Calculated properties

r²SCAN predicts that hexagonal La3Pd13B2 (P6/mmm) (remark: metallic, and in good metals electrons carry most of the heat) has a ratio of bulk modulus to shear modulus of 2.69, a longitudinal sound velocity of 4.62 km s⁻¹, a speed of sound (transverse waves) of 2.31 km s⁻¹, an average elastic wave velocity vm of 2.59 km s⁻¹, a θD of 298 K and a theoretical minimum κL of 0.77 W m⁻¹ K⁻¹. r²SCAN gives tetragonal Ti2CoNiIr2Al2 (P-4m2) (remark: metallic, and in good metals electrons carry most of the heat) a ratio of bulk modulus to shear modulus of 2.44, a longitudinal sound velocity of 5.68 km s⁻¹, a speed of sound (transverse waves) of 2.92 km s⁻¹, an average elastic wave velocity vm of 3.27 km s⁻¹, a θD of 410 K and a theoretical minimum κL of 1.1 W m⁻¹ K⁻¹. r²SCAN gives SrBi2O4 (I41) a ratio of bulk modulus to shear modulus of 3.33, a longitudinal sound velocity of 3.19 km s⁻¹, a speed of sound (transverse waves) of 1.48 km s⁻¹, an average elastic wave velocity vm of 1.66 km s⁻¹, a θD of 186 K and a theoretical minimum κL of 0.48 W m⁻¹ K⁻¹. r2SCAN+U predicts that triclinic Bi2FePd3O8 (P-1) (remark: metallic, and in good metals electrons carry most of the heat) has a ratio of bulk modulus to shear modulus of 1.79, a longitudinal sound velocity of 4.65 km s⁻¹, a speed of sound (transverse waves) of 2.63 km s⁻¹, an average elastic wave velocity vm of 2.93 km s⁻¹, a θD of 374 K and a theoretical minimum κL of 1.0 W m⁻¹ K⁻¹. r2SCAN+rVV10 gives ZnAl4S7 (Pmn21) a ratio of bulk modulus to shear modulus of 1.52, a longitudinal sound velocity of 4.88 km s⁻¹, a speed of sound (transverse waves) of 2.89 km s⁻¹, an average elastic wave velocity vm of 3.20 km s⁻¹, a θD of 330 K and a theoretical minimum κL of 0.71 W m⁻¹ K⁻¹. r²SCAN predicts that MnRhPdGa (I-4m2) (remark: metallic, and in good metals electrons carry most of the heat) has a ratio of bulk modulus to shear modulus of 2.47, a longitudinal sound velocity of 5.27 km s⁻¹, a speed of sound (transverse waves) of 2.70 km s⁻¹, an average elastic wave velocity vm of 3.02 km s⁻¹, a θD of 373 K and a theoretical minimum κL of 1.0 W m⁻¹ K⁻¹. r2SCAN+rVV10 predicts that monoclinic K2TlAs (P21/m) has a ratio of bulk modulus to shear modulus of 1.86, a longitudinal sound velocity of 2.70 km s⁻¹, a speed of sound (transverse waves) of 1.51 km s⁻¹, an average elastic wave velocity vm of 1.68 km s⁻¹, a θD of 154 K and a theoretical minimum κL of 0.30 W m⁻¹ K⁻¹. r²SCAN predicts that Mg(OH)F (Pnma) has a ratio of bulk modulus to shear modulus of 1.52, a longitudinal sound velocity of 7.12 km s⁻¹, a speed of sound (transverse waves) of 4.22 km s⁻¹, an average elastic wave velocity vm of 4.67 km s⁻¹, a θD of 669 K and a theoretical minimum κL of 2.0 W m⁻¹ K⁻¹. r2SCAN+rVV10 predicts that rhombohedral InSbO3 (R-3) has a ratio of bulk modulus to shear modulus of 1.66, a longitudinal sound velocity of 3.49 km s⁻¹, a speed of sound (transverse waves) of 2.01 km s⁻¹, an average elastic wave velocity vm of 2.24 km s⁻¹, a θD of 261 K and a theoretical minimum κL of 0.64 W m⁻¹ K⁻¹. r2SCAN+rVV10 gives rhombohedral Ta2Mo2O11 (R-3m) a ratio of bulk modulus to shear modulus of 1.91, a longitudinal sound velocity of 4.19 km s⁻¹, a speed of sound (transverse waves) of 2.33 km s⁻¹, an average elastic wave velocity vm of 2.59 km s⁻¹, a θD of 311 K and a theoretical minimum κL of 0.80 W m⁻¹ K⁻¹. r²SCAN predicts that tetragonal Ba2Pd4AgGa3 (P-4m2) (remark: metallic, and in good metals electrons carry most of the heat) has a ratio of bulk modulus to shear modulus of 4.42, a longitudinal sound velocity of 3.57 km s⁻¹, a speed of sound (transverse waves) of 1.49 km s⁻¹, an average elastic wave velocity vm of 1.69 km s⁻¹, a θD of 180 K and a theoretical minimum κL of 0.47 W m⁻¹ K⁻¹. r2SCAN+U predicts that Sr3LaNi2O8 (Amm2) (remark: metallic, and in good metals electrons carry most of the heat) has a ratio of bulk modulus to shear modulus of 1.72, a longitudinal sound velocity of 6.31 km s⁻¹, a speed of sound (transverse waves) of 3.61 km s⁻¹, an average elastic wave velocity vm of 4.01 km s⁻¹, a θD of 510 K and a theoretical minimum κL of 1.4 W m⁻¹ K⁻¹. r²SCAN gives cubic Mg4P6N12S (I-43m) a ratio of bulk modulus to shear modulus of 1.96, a longitudinal sound velocity of 9.55 km s⁻¹, a speed of sound (transverse waves) of 5.27 km s⁻¹, an average elastic wave velocity vm of 5.87 km s⁻¹, a θD of 755 K and a theoretical minimum κL of 2.1 W m⁻¹ K⁻¹. r²SCAN gives Sr2CaAl9 (R-3m) (remark: metallic, and in good metals electrons carry most of the heat) a ratio of bulk modulus to shear modulus of 1.65, a longitudinal sound velocity of 5.98 km s⁻¹, a speed of sound (transverse waves) of 3.46 km s⁻¹, an average elastic wave velocity vm of 3.84 km s⁻¹, a θD of 411 K and a theoretical minimum κL of 0.93 W m⁻¹ K⁻¹. r²SCAN predicts that monoclinic Ir3PtGe4 (Pm) (remark: metallic, and in good metals electrons carry most of the heat) has a ratio of bulk modulus to shear modulus of 2.47, a longitudinal sound velocity of 4.50 km s⁻¹, a speed of sound (transverse waves) of 2.31 km s⁻¹, an average elastic wave velocity vm of 2.58 km s⁻¹, a θD of 307 K and a theoretical minimum κL of 0.81 W m⁻¹ K⁻¹. r²SCAN predicts that 9R-barium iridate (R-3m) (remark: metallic, and in good metals electrons carry most of the heat) has a ratio of bulk modulus to shear modulus of 2.91, a longitudinal sound velocity of 4.42 km s⁻¹, a speed of sound (transverse waves) of 2.15 km s⁻¹, an average elastic wave velocity vm of 2.41 km s⁻¹, a θD of 298 K and a theoretical minimum κL of 0.83 W m⁻¹ K⁻¹. In the lab, BaIrO3 (3C) shows a Debye temperature of 335 K (calorimetric, low-temperature specific heat). r2SCAN+U predicts that FeScIrO6 (P-31c) has a ratio of bulk modulus to shear modulus of 2.06, a longitudinal sound velocity of 6.68 km s⁻¹, a speed of sound (transverse waves) of 3.63 km s⁻¹, an average elastic wave velocity vm of 4.05 km s⁻¹, a θD of 544 K and a theoretical minimum κL of 1.6 W m⁻¹ K⁻¹. r²SCAN gives tetragonal ordered Zr0.8Ti0.2Ru (P4/mmm) (remark: metallic, and in good metals electrons carry most of the heat) a ratio of bulk modulus to shear modulus of 2.19, a longitudinal sound velocity of 5.91 km s⁻¹, a speed of sound (transverse waves) of 3.15 km s⁻¹, an average elastic wave velocity vm of 3.52 km s⁻¹, a θD of 410 K and a theoretical minimum κL of 1.0 W m⁻¹ K⁻¹. r2SCAN+rVV10 predicts that orthorhombic Ca4SbNSe (Cmcm) has a ratio of bulk modulus to shear modulus of 1.45, a longitudinal sound velocity of 5.38 km s⁻¹, a speed of sound (transverse waves) of 3.23 km s⁻¹, an average elastic wave velocity vm of 3.57 km s⁻¹, a θD of 366 K and a theoretical minimum κL of 0.78 W m⁻¹ K⁻¹. r²SCAN predicts that monoclinic La8Ir4In (C2/m) (remark: metallic, and in good metals electrons carry most of the heat) has a ratio of bulk modulus to shear modulus of 3.16, a longitudinal sound velocity of 2.86 km s⁻¹, a speed of sound (transverse waves) of 1.35 km s⁻¹, an average elastic wave velocity vm of 1.52 km s⁻¹, a θD of 144 K and a theoretical minimum κL of 0.31 W m⁻¹ K⁻¹. r²SCAN gives Nb4CTe5 (C2/m) (remark: metallic, and in good metals electrons carry most of the heat) a ratio of bulk modulus to shear modulus of 1.32, a longitudinal sound velocity of 3.58 km s⁻¹, a speed of sound (transverse waves) of 2.20 km s⁻¹, an average elastic wave velocity vm of 2.43 km s⁻¹, a θD of 254 K and a theoretical minimum κL of 0.55 W m⁻¹ K⁻¹. r²SCAN gives orthorhombic RbY(TeO3)2 (Pnma) a ratio of bulk modulus to shear modulus of 1.29, a longitudinal sound velocity of 3.40 km s⁻¹, a speed of sound (transverse waves) of 2.10 km s⁻¹, an average elastic wave velocity vm of 2.31 km s⁻¹, a θD of 262 K and a theoretical minimum κL of 0.61 W m⁻¹ K⁻¹. r²SCAN predicts that AgMgAsO4 (I-4) has a ratio of bulk modulus to shear modulus of 4.27, a longitudinal sound velocity of 4.54 km s⁻¹, a speed of sound (transverse waves) of 1.92 km s⁻¹, an average elastic wave velocity vm of 2.17 km s⁻¹, a θD of 259 K and a theoretical minimum κL of 0.75 W m⁻¹ K⁻¹. r²SCAN gives Cu3VSe2S2 (Cmm2) a ratio of bulk modulus to shear modulus of 1.67, a longitudinal sound velocity of 4.08 km s⁻¹, a speed of sound (transverse waves) of 2.35 km s⁻¹, an average elastic wave velocity vm of 2.61 km s⁻¹, a θD of 284 K and a theoretical minimum κL of 0.65 W m⁻¹ K⁻¹. r²SCAN predicts that orthorhombic MnNiAu (Cmcm) (remark: metallic, and in good metals electrons carry most of the heat) has a ratio of bulk modulus to shear modulus of 2.41, a longitudinal sound velocity of 4.33 km s⁻¹, a speed of sound (transverse waves) of 2.24 km s⁻¹, an average elastic wave velocity vm of 2.51 km s⁻¹, a θD of 309 K and a theoretical minimum κL of 0.84 W m⁻¹ K⁻¹. r²SCAN predicts that orthorhombic V3Ir2Pt3 (Immm) (remark: metallic, and in good metals electrons carry most of the heat) has a ratio of bulk modulus to shear modulus of 1.83, a longitudinal sound velocity of 5.14 km s⁻¹, a speed of sound (transverse waves) of 2.89 km s⁻¹, an average elastic wave velocity vm of 3.21 km s⁻¹, a θD of 394 K and a theoretical minimum κL of 1.0 W m⁻¹ K⁻¹. r²SCAN gives Sr4AuZn (P4/mmm) (remark: metallic, and in good metals electrons carry most of the heat) a ratio of bulk modulus to shear modulus of 1.87, a longitudinal sound velocity of 2.87 km s⁻¹, a speed of sound (transverse waves) of 1.60 km s⁻¹, an average elastic wave velocity vm of 1.79 km s⁻¹, a θD of 160 K and a theoretical minimum κL of 0.31 W m⁻¹ K⁻¹. r²SCAN gives Hf8N5 (P-4m2) (remark: metallic, and in good metals electrons carry most of the heat) a ratio of bulk modulus to shear modulus of 2.31, a longitudinal sound velocity of 5.00 km s⁻¹, a speed of sound (transverse waves) of 2.62 km s⁻¹, an average elastic wave velocity vm of 2.93 km s⁻¹, a θD of 360 K and a theoretical minimum κL of 0.97 W m⁻¹ K⁻¹. r²SCAN gives monoclinic RbS2IO8 (C2/m) a ratio of bulk modulus to shear modulus of 2.39, a longitudinal sound velocity of 2.78 km s⁻¹, a speed of sound (transverse waves) of 1.44 km s⁻¹, an average elastic wave velocity vm of 1.61 km s⁻¹, a θD of 183 K and a theoretical minimum κL of 0.46 W m⁻¹ K⁻¹. r²SCAN predicts that Sm2Mo3O12 (C2/c) has a ratio of bulk modulus to shear modulus of 4.37, a longitudinal sound velocity of 4.25 km s⁻¹, a speed of sound (transverse waves) of 1.78 km s⁻¹, an average elastic wave velocity vm of 2.01 km s⁻¹, a θD of 249 K and a theoretical minimum κL of 0.75 W m⁻¹ K⁻¹. r²SCAN gives tetragonal ScZr2Ir3 (P4/mmm) (remark: metallic, and in good metals electrons carry most of the heat) a ratio of bulk modulus to shear modulus of 3.69, a longitudinal sound velocity of 4.51 km s⁻¹, a speed of sound (transverse waves) of 2.01 km s⁻¹, an average elastic wave velocity vm of 2.27 km s⁻¹, a θD of 260 K and a theoretical minimum κL of 0.70 W m⁻¹ K⁻¹. r2SCAN+U gives AgCr(SO4)2 (C2/m) a ratio of bulk modulus to shear modulus of 1.90, a longitudinal sound velocity of 4.80 km s⁻¹, a speed of sound (transverse waves) of 2.67 km s⁻¹, an average elastic wave velocity vm of 2.98 km s⁻¹, a θD of 382 K and a theoretical minimum κL of 1.1 W m⁻¹ K⁻¹.